r2SCAN meta-GGA gives monoclinic YSc₂Ga₃N₆ [Cm] an electron effective mass of 0.45 m_e.

HSE06 hybrid DFT predicts that tetragonal ordered NaIn₀.₅Al₀.₅Se₂ [I4̄] has a volume of 28 Å³/atom.

r2SCAN meta-GGA gives tetragonal Ba₂Ga₃Al₄Ge [P4̄m2] (+3% biaxial strain in the (001) plane) a volume of 24 Å³/atom.

GW (G0W0@r2SCAN) gives orthorhombic MgV₂O₅ [Cmcm] (+3.38% shear strain between [001] and [100]) a calculated band gap of 3.1 eV.